Simulation summary

(010)-oriented orthorhombic Cu₂BaTe₂ surface (Pnma), thickness t = 6.6 Å / HSE06 / mean distance to the closest neighbouring atom 2.725 Å / distance between the top and bottom atomic planes of the slab 4.872 Å / shortest nearest-neighbor distance 2.544 Å
(100)-oriented orthorhombic AgPt₅ surface (Cmmm), thickness t = 7.9 Å / r2SCAN / mean distance to the closest neighbouring atom 2.719 Å / distance between the top and bottom atomic planes of the slab 6.550 Å / shortest nearest-neighbor distance 2.679 Å